First-principles data

DFT (r2SCAN) gives Li4O6RuSn [C2, #5] a conduction-band effective mass along b of 3.1 m_e, an effective mass m_n* for electrons 3° away from the a axis of 5.8 m_e and an electron mass 3° off the ab-plane normal of 13 m_e.